CuAu-ordered CuInS2 (P-4m2), Re substituting for In, 1 in 8 | DFT-PBEsol | substitution energy: 2.77 eV
Nb₈Fe₂PdSb₄ (C2, #5), Mo_{Nb} center, 1 in every 16 substituted | DFT-PBEsol | substitution energy: 0.61 eV